Calculated properties

| Formula | Symmetry | Theory | Calculated energy gap E_g in the insulating spin channel [eV] |
|---|---|---|---|
| AgCd3(CO3)4 | C2, #5 | r2SCAN | 3.48 |
| K2Tl2IrO6 | C2/m | r2SCAN | 1.02 |
| Cu3OF5 | P-1, #2 | r2SCAN | 1.41 |
| Tl3AgMn2Br9 | P-3m1, #164 | r²SCAN+U+rVV10 | 3.76 |
| K2AgMnBr6 | P2_1/c, #14 | r²SCAN+U+rVV10 | 3.54 |
| Ag2F3 | R-3c, #167 | r2SCAN | 2.03 |
| CrPa4O10 | P-1, #2 | r2SCAN | 1.05 |
| AcHg2F8 | I422, #97 | r2SCAN | 3.53 |
| Ba2CaPtO6 | Fm-3m, #225 | r2SCAN | 3.43 |
| CuMnPtO6 | P-31c, #163 | r2SCAN | 2.07 |
| SrCuVSe3 | P2_1/m, #11 | r2SCAN | 1.31 |
| C6HN2OS4 | Fdd2, #43 | r²SCAN+rVV10 | 1.39 |
| Ce2PuN2Se2 | C2/m, #12 | r2SCAN | 2.27 |
| KCu2UBr8 | P-1 | r²SCAN+U | 2.38 |
| CeU4O10 | I4/mmm | r²SCAN+U | 3.99 |
| cubic perovskite LaNiO3 | - | r²SCAN+U | 2.47 |